First-principles data

When neutral carbon in an interstitial position in PdPtSn (P31m) (27-atom cell) is calculated with GGA-PBEsol, the DOS near EF (about ±0.4 eV) is 0.295 states/eV per atom.

When a (101̄1)-oriented LiSnAs surface (R3̄m) (7.2 Å film) is calculated with GGA-PBEsol, the E_surf is 0.44 J/m^2.